Calculated properties

Task: estimate the DFT-LDA result for a (11$\bar{2}$0) slab of NaNbSeS (P$\bar{6}$m2, #187) (6.8 Å film).
Answer: average nearest-neighbor distance ⟨d$_{NN}$⟩ 2.508 Å, slab thickness d between the centres of the outermost atoms 5.523 Å and minimum interatomic distance 2.345 Å

Task: estimate the PBE+D3(BJ) result for a sheet of Bi3Se4 (R-3m) (2 layers).
Answer: average nearest-neighbor distance ⟨d$_{NN}$⟩ 2.906 Å, thickness excluding van der Waals radii 22.44 Å and mean interlayer spacing ⟨d⟩ 12.45 Å